DFT results

B2GP-PLYP-D3(BJ)//ωB97X-D3(BJ) predicts that the gas-phase ion-pair formation e⁻ + GaH2(OSiMe3) → GaH2⁺ + OSiMe3⁻ + e⁻ (remark: not checked against measurements) has a thermochemical threshold energy at 0 K of 8.89 eV.

CCSD(T)//ωB97X-D3(BJ) gives the gas-phase dissociative electron attachment e⁻ + PbCl2 → PbCl + Cl⁻ (remark: not checked against measurements) a thermochemical threshold energy at 0 K of -0.16 eV.

CCSD(T)//ωB97X-D3(BJ) gives P(SiH3)⁻ formation through loss of neutral SiH3 in DEA to gaseous P(SiH3)2 (remark: not checked against measurements) a thermochemical threshold energy at 0 K of 1.23 eV.

r²SCAN-D4//ωB97X-D3(BJ) gives the gas-phase ion-pair formation e⁻ + Ta(tBu)F4 → Ta(tBu)F3⁺ (rearranged) + F⁻ + e⁻ (remark: not checked against measurements) a thermochemical threshold energy at 0 K of 9.27 eV.